NiCoO2 [R-3m] by DFT (PBE) (remark: doubtful) → density of states within about 0.2 eV of the Fermi level 0.340 states/eV per atom
A15 Ti3Au by LDA (VWN) (remark: doubtful: the average over energy may be far from the value at the Fermi level itself, and can even change the other way) → density of states within about 0.2 eV of the Fermi level 1.007 states/eV per atom
WVS2Se2 [P3m1], -2% equibiaxial strain in (0001) by SCAN → density of states within about 0.2 eV of the Fermi level 0.102 states/eV per atom, spin polarisation near the Fermi level -49.87 %, largest spin moment on one atom 0.963 μB
MoCo [P-6m2], at the lattice parameters of MoRu by PW91 → density of states within about 0.2 eV of the Fermi level 1.149 states/eV per atom, mean Fermi velocity 3.504 10⁵ m/s, spin polarisation near the Fermi level -14.84 %, largest spin moment on one atom 0.808 μB